Calculated properties

compound  system  theory  remark  result
rutile titanium dioxide  Au interstitial migration, q = +3  CCSD(T) embedded in RPA+  The test that the top is a first-order saddle didn't settle; this method missed its lab check  migration barrier along [0 0 1] 0.86 eV
α-quartz germanium dioxide  vacancy-mediated N diffusion on the O sublattice, q = +1  HSE  r2SCAN's barrier changed by -0.34 eV from the smaller supercell to the larger, so it may not be converged in the cell's size; In r2SCAN a form with the empty site further from the guest, or the host further rearranged, lies up to 1.4 eV below the lowest compact form; The r2SCAN search in 243 sites also met a path whose top is at only about 2.0 eV  migration barrier for 3D diffusion 2.96 eV